* InGaAl3P5 (R3m): PBEsol formation energy -0.45 eV/atom
* Ga3Al2P4Sb (R3m): HSE06 formation energy -0.49 eV/atom
* ZrW2MoSe3S5 (Pm, monoclinic): r²SCAN+D3(BJ) formation energy -0.96 eV/atom
* W2IrRh (I4/mmm): rMS-RPBEl (remark: doubtful: it includes the strain energy of another functional's geometry) formation energy -0.26 eV/atom
* Ge2Sb4STe7 (Pm, monoclinic): MS1 (remark: doubtful: it includes the strain energy of another functional's geometry) formation energy -0.08 eV/atom
* BaSr2Fe2SnO9 (P-3m1, trigonal): LDA (remark: doubtful: it includes the strain energy of another functional's geometry) formation energy -2.38 eV/atom
* PtNi3Si4 (P21/m, monoclinic): r2SCAN formation energy -0.52 eV/atom
* NpCuPO (P4/nmm, tetragonal): SevenNet-0 (machine-learned potential) formation energy -1.55 eV/atom
* In2ScAg2Pd (I4/mmm): PBEsol formation energy -0.34 eV/atom
* RhPdAs (P4/nmm): PET-OMat-S (machine-learned potential) formation energy -0.43 eV/atom
* BaGaSnSb3 (P21/m): PBEsol formation energy -0.34 eV/atom
* K4Pt2Te3Se (Cm, monoclinic): MS2 (remark: doubtful: it includes the strain energy of another functional's geometry) formation energy -0.85 eV/atom